Simulation summary

Formula & Space group & Case & Theory & Remark & Total spin moment per cell [Bohr magnetons] & Highest spin magnetic moment among all atomic sites [Bohr magnetons] \\
\hline
ScAuOSe & P21 & neutral Se-on-Au antisite (6-fold site), 32-atom cell & MS-B86bl & doubtful: the cell, or its vacuum, may be too small for this result & 0.332 & 0.076 \\
orthorhombic ClO₃SeSm & Pnma & yttrium replacing samarium, 1 in 4 & HLE17 & - & 15 & 5.096 \\